Computed values

r²SCAN predicts that monoclinic Ag3IrF8 (space group C2) has an Ag 4d orbital occupancy per atom of 9.8, an E_F-referenced center of mass of the occupied Ag 4d partial DOS of -1.74 eV, an Ir 5d orbital occupancy per atom of 6.4, an E_F-referenced center of mass of the occupied Ir 5d partial DOS of -3.72 eV, a F 2p orbital occupancy per atom of 5.6 and an E_F-referenced center of mass of the occupied F 2p partial DOS of -4.64 eV.

HSE06 predicts that trigonal NaCuNiF6 (space group P-31c) has a theoretical smallest direct band-gap energy E_g,dir of 2.62 eV.

r²SCAN+U gives orthorhombic Ca2BiCrO6 (space group Cmc21) an average QTAIM atomic volume of Ca of 12.1 Å^3, an average QTAIM atomic volume of Bi of 19.9 Å^3, an average QTAIM atomic volume of Cr of 7.9 Å^3 and an average QTAIM atomic volume of O of 15.6 Å^3.

r²SCAN gives hexagonal ordered Ti3In0.5Ga0.5 (space group P-6m2) an imaginary dielectric function ε_2 (interband only) at 3 eV of 15 and an imaginary dielectric function ε_2 (interband only) at 5 eV of 6.9.

r²SCAN gives tetragonal NiRh4CuGa2 (space group P4/mmm) (remark: metallic, and in good metals electrons carry most of the heat) a B/G ratio of 2.50, a longitudinal sound velocity of 5.59 km s⁻¹, a transverse acoustic velocity of 2.86 km s⁻¹, a Debye-averaged speed of sound of 3.20 km s⁻¹, a Θ_D of 405 K and an amorphous limit of the lattice thermal conductivity of 1.1 W/mK.

r²SCAN gives rhombohedral MnAuSe2 (space group R-3m) a maximum integrated spin magnetization within an atomic sphere of 3.95 μB.

r²SCAN+U shifted to the HSE06 gap gives trigonal K3Fe(PO4)2 (space group P-3m1) a zero-frequency electronic refractive index of 1.71, an electronic dielectric constant of 2.93, a refractive index at 589 nm of 1.76, a Δn (long-wavelength limit) of 0.010, a 589 nm birefringence of 0.009 and an Abbe coefficient of 17.

r²SCAN+U+rVV10 gives monoclinic TlCu(SO4)(OH) (space group P21/m) an energy above hull (E_hull) of 0.0 meV atom⁻¹, a mass density of 5.62 g cm⁻³ and an E_form (SOC) of -1.273 eV per atom.

r²SCAN+rVV10 gives KNpI6 (space group C2/m) an effective mass of electrons of 2.70 m_e.

r²SCAN gives orthorhombic Sr3Pd3Sn (space group Cmcm) an imaginary dielectric function ε_2 (interband only) at 0.5 eV of 67, an imaginary dielectric function ε_2 (interband only) at 0.75 eV of 47, an imaginary dielectric function ε_2 (interband only) at 1 eV of 31, an imaginary dielectric function ε_2 (interband only) at 1.25 eV of 20, an imaginary dielectric function ε_2 (interband only) at 1.5 eV of 16 and an imaginary dielectric function ε_2 (interband only) at 2 eV of 10.

r²SCAN gives cubic LiTiCoGe (space group F-43m) an avg. Bader charge (Li) of 0.82 e, an avg. Bader charge (Ti) of 1.23 e, an avg. Bader charge (Co) of -1.08 e and an avg. Bader charge (Ge) of -0.96 e.

r²SCAN predicts that hexagonal Sr2PdIn3 (space group P63/mmc) has a bandwidth of hyperbolic dispersion of 0.00 eV and an average interband ε₂ between 800 and 2500 nm of 35.

r²SCAN gives hexagonal Y3Mg3Pd2Zn (space group P-62m) a CIELAB lightness L* of 83, a CIELAB red-green coordinate a* of -2, a CIELAB b* of 6 and a CIE 1976 a,b chroma of 7.

r²SCAN predicts that Pd2AuIn2 (space group P4/mbm) has an imaginary dielectric function ε_2 (interband only) at 0.5 eV of 75, an imaginary dielectric function ε_2 (interband only) at 0.75 eV of 37, an imaginary dielectric function ε_2 (interband only) at 1 eV of 19, an imaginary dielectric function ε_2 (interband only) at 1.25 eV of 12, an imaginary dielectric function ε_2 (interband only) at 1.5 eV of 12 and an imaginary dielectric function ε_2 (interband only) at 2 eV of 17.

r²SCAN+rVV10 predicts that SrLaAuTe2Se (space group Cmcm) has a C11 of 84.5 GPa, a C12 of 34.2 GPa, a C13 of 23.7 GPa, a C22 of 69.9 GPa, a C23 of 33.2 GPa and a C33 of 82.8 GPa.

r²SCAN predicts that tetragonal Mg14ZnIn (space group P4/mmm) has a real permittivity ε′ at 633 nm of -32 and a dielectric loss factor ε″ at 633 nm wavelength of 11.